Computed values

r2SCAN+rVV10 predicts that CrSb2Se4 in C2/m has a states at Fermi level with spin-orbit coupling of 0.20 per eV per atom.